Simulation summary

Mg2ZnN2 (100) surface in #139, 9.4 Å thick layer; GAM; surface energy 1.2 J m-2
Hf2S (10-11) surface in #194, 5.6 Å thick layer; PET-OMat-S (machine-learned potential); surface energy 1.6 J m-2
Y2IrSi2 in C2/m, (010) surface, 4.2 Å film; hybrid DFT (HSE06) (remark: doubtful: it includes the strain energy of another functional's geometry); surface energy 1.7 J m-2
Nb3Mo2Ru (010) surface in #65, 6.7 Å thick layer; HISS (remark: doubtful: it includes the strain energy of another functional's geometry); surface energy 3.1 J m-2
Ca3Mg4Y2 in P-3m1, (10-10) surface, 9.5 Å film; hybrid DFT (HSE06) (remark: doubtful: it includes the strain energy of another functional's geometry); surface energy 0.9 J m-2
Ru4FeGa5 (110) surface in #123, 8.4 Å thick layer; DFT (PBEsol); surface energy 1.8 J m-2
ordered Zr0.8Ti0.2N (110) surface in #87, 5.0 Å thick layer; MACE-MPA-0 (machine-learned potential); surface energy 2.2 J m-2
Mg2CdZnSe4 (100) surface in #121, 14.8 Å thick layer; WC (remark: doubtful: it includes the strain energy of another functional's geometry); surface energy 1.1 J m-2